Simulation summary

Calculations on Sb<sub>2</sub>S<sub>2</sub>Se (R-3m) with LDA yield a lowest optical phonon frequency at Γ (imaginary shown as negative) of 62.50 cm-1.
Calculations on intermetallic TiFeIrIn (F-43m) with PET-OMat-S (machine-learned potential) yield a lowest optical phonon frequency at Γ (imaginary shown as negative) of 174.6 cm-1.
With PBEsol, we obtain for AlGa<sub>4</sub>AsSb<sub>4</sub> (R3m) a lowest optical phonon frequency at Γ (imaginary shown as negative) of 33.19 cm-1.
With PBEsol, we obtain for BeZn5Se6 (P3m1) a lowest optical phonon frequency at Γ (imaginary shown as negative) of 33.75 cm-1, an ε<sub>∞</sub> (isotropic average) of 7.014, a long-wavelength refractive index n<sub>∞</sub> averaged over polarisation directions of 2.648 and a birefringence (n<sub>e</sub> − n<sub>o</sub>) of 0.036.
With HSE06, we obtain for Cu2TeS (Cmc21) (on the lattice of Ag2TeS) (remark: doubtful: a control may not isolate what it is meant to, or may not be quite as described) a lowest optical phonon frequency at Γ (imaginary shown as negative) of -32.44 cm-1.
With PBEsol, we obtain for BiMoN<sub>3</sub> (bismuth molybdenum nitride) (Cmcm) a lowest optical phonon frequency at Γ (imaginary shown as negative) of -45.04 cm-1.
Calculations on TlScLi<sub>2</sub>S<sub>2</sub>Se<sub>2</sub> (P1) (ε = -2.25% along [010], all other strain components zero) with PBEsol yield a lowest optical phonon frequency at Γ (imaginary shown as negative) of 53.98 cm-1.
Calculations on BaSiF6 (R-3m) (+3% uniaxial strain along [0001], other dimensions held) with HSE06 yield a lowest optical phonon frequency at Γ (imaginary shown as negative) of 43.14 cm-1.
With SevenNet-l3i5 (machine-learned potential), we obtain for Pb<sub>5</sub>S<sub>3</sub>Se<sub>2</sub> (R-3m) (-4.5% [0001] uniaxial strain) a lowest optical phonon frequency at Γ (imaginary shown as negative) of 12.97 cm-1.
Calculations on YPd2Al (P63/mmc) (at 3 GPa) with HSE12 yield a lowest optical phonon frequency at Γ (imaginary shown as negative) of 77.14 cm-1.
With HSE06, we obtain for SrBiAsO6 (P312) a lowest optical phonon frequency at Γ (imaginary shown as negative) of 119.3 cm-1.
With PBEsol, we obtain for FePdCu2 (P4mm) (-1% uniaxial strain along [100]) a lowest optical phonon frequency at Γ (imaginary shown as negative) of 121.3 cm-1.